DFT-PBEsol run on rutile VO₂, spins alternating (101) planes finished: density of states within about 0.4 eV of the Fermi level = 0.750 states/eV per atom, largest spin moment on one atom = 0.000 μB, energy relative to the ferromagnetic start = 43.91 meV per V atom